Calculated properties

Calculations on La2HgBi4 (No. 115) with DFT (r2SCAN) yield a theoretical density of 9.63 g/cm3, an energy above the convex hull of competing phases of 17 meV per atom, a cohesive energy per atom of 3.23 eV/atom and a DOS at EF of 0.38 per eV per atom.
With r²SCAN+U, we obtain for La2NiVO6 (No. 148) a theoretical density of 6.77 g/cm3 and an energy above the convex hull of competing phases of 6 meV per atom.
With DFT (r2SCAN), we obtain for Li2MgGe5 (No. 122) a theoretical density of 4.01 g/cm3, an energy above the convex hull of competing phases of 70 meV per atom and a cohesive energy per atom of 3.18 eV/atom.
Calculations on LiNiF4 (No. 35) with r²SCAN+U yield a theoretical density of 3.82 g/cm3 and an energy above the convex hull of competing phases of 23 meV per atom.
With r²SCAN+U+rVV10, we obtain for Li2VBr4 (No. 65) a theoretical density of 4.02 g/cm3 and an energy above the convex hull of competing phases of 0 meV per atom.
With DFT (r2SCAN), we obtain for La2FeReN6 (No. 225) a theoretical density of 8.59 g/cm3, an energy above the convex hull of competing phases of 186 meV per atom, a cohesive energy per atom of 5.54 eV/atom and a DOS at EF of 0.20 per eV per atom.
Calculations on Gd2InSn (No. 139) with DFT (r2SCAN) yield a theoretical density of 8.49 g/cm3, a cohesive energy per atom of 4.12 eV/atom and a DOS at EF of 0.48 per eV per atom.
Experimentally, Mg2NiH4 (C2/c) has a density of 2.72 g/cm³. With DFT (r2SCAN), we obtain for monoclinic Mg2NiH4 a theoretical density of 2.77 g/cm3, an energy above the convex hull of competing phases of -58 meV per atom and a cohesive energy per atom of 2.79 eV/atom.
Experimentally, LiCoVO4 (spinel, Fd-3m) has a density of 4.238 g/cm³ (X-ray density). With r²SCAN+U, we obtain for LiCoVO4 (No. 74) a theoretical density of 4.27 g/cm3 and an energy above the convex hull of competing phases of 0 meV per atom.
Calculations on Y2Cu5Be12 (No. 160) with DFT-PBE yield a theoretical density of 4.70 g/cm3, an energy above the convex hull of competing phases of 41 meV per atom, a cohesive energy per atom of 3.88 eV/atom and a DOS at EF of 0.39 per eV per atom.
Calculations on ordered Rb0.5Li0.5MnP (No. 129) with r²SCAN+rVV10 yield a theoretical density of 3.65 g/cm3, an energy above the convex hull of competing phases of 4 meV per atom and a cohesive energy per atom of 3.45 eV/atom.
With DFT (r2SCAN), we obtain for MnPdSi (Pnma) a theoretical density of 7.41 g/cm3, an energy above the convex hull of competing phases of 10 meV per atom, a cohesive energy per atom of 4.52 eV/atom and a DOS at EF of 0.33 per eV per atom.
With DFT (r2SCAN), we obtain for LiCo3S8 (R-3) a theoretical density of 4.18 g/cm3, an energy above the convex hull of competing phases of 14 meV per atom, a cohesive energy per atom of 3.81 eV/atom and a DOS at EF of 0.26 per eV per atom.
With r²SCAN+U, we obtain for MnSiF6 (No. 163) a theoretical density of 3.52 g/cm3 and an energy above the convex hull of competing phases of 7 meV per atom.
With DFT (r2SCAN), we obtain for AlVO4 (No. 109) a theoretical density of 4.24 g/cm3, an energy above the convex hull of competing phases of 92 meV per atom and a cohesive energy per atom of 6.04 eV/atom.
In the lab, As2O3 (arsenolite (cubic), Fd-3m) shows a density of 3.865 g/cm³ (298 K). In the lab, As2O3 (phase not stated) shows a cohesive energy of 4.16 eV per atom (heats of formation). Calculations on As2O3 (No. 135) with DFT-PBE yield a theoretical density of 4.76 g/cm3, an energy above the convex hull of competing phases of 253 meV per atom and a cohesive energy per atom of 4.01 eV/atom.
With DFT (r2SCAN), we obtain for Mn4Rh3Te4 (No. 215) a theoretical density of 7.68 g/cm3, a cohesive energy per atom of 3.92 eV/atom and a DOS at EF of 0.39 per eV per atom.
Calculations on Sr4FeIrO8 (No. 65) with DFT (r2SCAN) yield a theoretical density of 6.24 g/cm3, a cohesive energy per atom of 5.34 eV/atom and a DOS at EF of 0.39 per eV per atom.
With r²SCAN+rVV10, we obtain for ordered Rb0.5Na1.5PdC2 (No. 156) a theoretical density of 3.38 g/cm3, an energy above the convex hull of competing phases of 129 meV per atom and a cohesive energy per atom of 4.33 eV/atom.
With DFT (r2SCAN), we obtain for Fe2BeAl (No. 139) a theoretical density of 5.38 g/cm3, an energy above the convex hull of competing phases of 74 meV per atom, a cohesive energy per atom of 4.34 eV/atom and a DOS at EF of 0.48 per eV per atom.
With r²SCAN+rVV10, we obtain for Cs2TlBiBr6 (No. 12) a theoretical density of 4.88 g/cm3, an energy above the convex hull of competing phases of 37 meV per atom and a cohesive energy per atom of 2.90 eV/atom.
Calculations on Zn4MnN4F (No. 82) with r²SCAN+rVV10 yield a theoretical density of 5.61 g/cm3 and a cohesive energy per atom of 3.60 eV/atom.
With DFT (r2SCAN), we obtain for LiLaTi2O6 (No. 146) a theoretical density of 4.92 g/cm3, an energy above the convex hull of competing phases of 59 meV per atom and a cohesive energy per atom of 6.50 eV/atom.
With DFT-PBE, we obtain for Bi4O3(PO4)2 (P1) a theoretical density of 6.85 g/cm3, an energy above the convex hull of competing phases of 62 meV per atom and a cohesive energy per atom of 4.68 eV/atom.
When ScH2 (CaF2 type, Fm-3m) is measured, the density is 2.851 g/cm³ (298 K). With DFT-PBE, we obtain for ScH2 (Cmce) a theoretical density of 2.91 g/cm3, a cohesive energy per atom of 3.39 eV/atom and a DOS at EF of 0.37 per eV per atom.
With r²SCAN+U+rVV10, we obtain for Rb2CoCl5 (No. 123) a theoretical density of 2.96 g/cm3 and an energy above the convex hull of competing phases of 50 meV per atom.
With DFT (r2SCAN), we obtain for Tl2Sr(SeO4)2 (No. 166) a theoretical density of 6.11 g/cm3, an energy above the convex hull of competing phases of -2 meV per atom and a cohesive energy per atom of 3.94 eV/atom.
Calculations on MgMoO4 (No. 63) with DFT (r2SCAN) yield a theoretical density of 3.90 g/cm3, an energy above the convex hull of competing phases of 8 meV per atom and a cohesive energy per atom of 5.60 eV/atom.
Calculations on NiTa2Se4 (No. 164) with r²SCAN+rVV10 yield a theoretical density of 9.22 g/cm3, an energy above the convex hull of competing phases of 88 meV per atom, a cohesive energy per atom of 5.36 eV/atom and a DOS at EF of 0.41 per eV per atom.
With r²SCAN+rVV10, we obtain for Pb3TeI4 (No. 164) a theoretical density of 6.46 g/cm3, an energy above the convex hull of competing phases of 5 meV per atom and a cohesive energy per atom of 2.87 eV/atom.
Calculations on Sc3Fe4AlGe (No. 24) with DFT (r2SCAN) yield a theoretical density of 5.46 g/cm3 and a DOS at EF of 0.636 per eV per atom.
Calculations on La2Mn2Br (No. 194) with DFT (r2SCAN) yield a theoretical density of 5.68 g/cm3, an energy above the convex hull of competing phases of 15 meV per atom, a cohesive energy per atom of 3.76 eV/atom and a DOS at EF of 0.66 per eV per atom.